Computed values

[r²SCAN ΔSCF] 2H-WSe₂, (V_{W} + Hᵢ) complex, 2H polytype, at the measured lattice, charge +1, atom: Se with 2 W at 2.46 to 2.55 Å, 2.6 Å from the defect (remark: such values missed their lab check, which had only other elements; the ground state's spin is unsure): initial-state part of the Se 3d shift (relative to the perfect crystal) = -0.39 eV